Calculated properties

* C16H14O7 in P-1: r2SCAN+rVV10 electron effective mass 27.00 electron masses
* Li2MnSiO4 in Pnma: r2SCAN+U electron effective mass 0.51 electron masses
* Mg₂SiSe₄ in Pnma, #62: r²SCAN electron effective mass 0.48 electron masses
* Cs₄Ca₃H₁₀ in I4/mmm, #139: r²SCAN electron effective mass 0.73 electron masses
* La3AcO4Cl4 in Pmm2: r²SCAN electron effective mass 0.79 electron masses
* cubic rubidium lead trichloride: r2SCAN+rVV10 electron effective mass 0.33 electron masses
* AgP3Se6 in C2: r2SCAN+rVV10 electron effective mass 0.68 electron masses
* GaAlP₂ in R3m, #160: r²SCAN electron effective mass 0.37 electron masses
* NaTl₃Zn₂F₈ in P3̄m1, #164: r²SCAN electron effective mass 0.64 electron masses
* La2PdN2 in I4/mmm: r²SCAN electron effective mass 0.38 electron masses
* In₂GaTiBr₆ in P1̄, #2: r2SCAN+U+rVV10 electron effective mass 2.60 electron masses
* RbCuCdS2 in Cmme: r2SCAN+rVV10 electron effective mass 0.42 electron masses
* Li₄CoSnO₆ in C2, #5: r2SCAN+U electron effective mass 12.00 electron masses
* C₁₁H₁₅N₃O₆S in P2₁, #4: r2SCAN+rVV10 electron effective mass 9.10 electron masses
* AcPuN₃ in C2/m, #12: r²SCAN electron effective mass 4.00 electron masses
* Ba₂HfSe₃S in Immm, #71: r2SCAN+rVV10 electron effective mass 0.27 electron masses
* BaAlSiH in P3m1: r²SCAN electron effective mass 0.42 electron masses
* Cs₃OBr in P6₃/mmc, #194: r2SCAN+rVV10 electron effective mass 0.38 electron masses
* Ba₂HfTiO₆ in P4mm, #99: r²SCAN electron effective mass 0.77 electron masses
* CuMnGaS3 in Cm: r²SCAN electron effective mass 0.37 electron masses
* Li₂PaSnCl₈ in P1̄, #2: r2SCAN+rVV10 electron effective mass 41.00 electron masses
* Li4Pu3AsS8 in R-3m: r²SCAN electron effective mass 8.10 electron masses
* calcia: r²SCAN electron effective mass 0.57 electron masses; vs expt.: CaO (phase not stated): electron mass = 0.68 m_e (700 to 800 K, polaron, Hall mobility)
* CsPaSb₂ in R3̄m, #166: r2SCAN+rVV10 electron effective mass 14.00 electron masses